Formula & Space group & System & Method & Electron affinity [eV] \\
\hline
monoclinic BaTiS4 & C2/c & (110)-oriented surface, 12.7 Å thin film & HSE12 & 2.92 \\
trigonal SrCoSeO6 & P312 & (11-20)-oriented surface, 9.7 Å thin film & r2SCAN+rVV10 & 6.19 \\
orthorhombic SnTeS4 & Pmn2_1 & sheet, 4 ML & r2SCAN+D3(BJ) & 5.12 \\
monoclinic TlAu3O6 & C2/m & sheet, 1L & HSE06+D3 & 4.28 \\
monoclinic Pb3SSe2 & P2_1/m & (010)-oriented surface, 8.5 Å thin film & r2SCAN+rVV10 & 3.35 \\
orthorhombic BaCaCdAs2 & Cmc2_1 & (100)-oriented surface, 8.8 Å thin film & LDA & 3.38 \\
AsP & - & sheet & HSEsol & 3.86 \\
monoclinic Ag2Sn3Se8 & C2/m & (110)-oriented surface, 13.0 Å thin film & HISS & 4.49 \\